Computed values

LAK on r2SCAN geometries run on InGaZnO4 (amorphous, low density, 5.53 g/cm³), O atom (bonded to 1 In, 1 Ga and 1 Zn at 1.84 to 2.06 Å), defect-free, quenched sample 5 (remark: such values missed their lab check; a learned potential made the glass) finished: NQCC C_Q for ¹⁷O = 4.65 MHz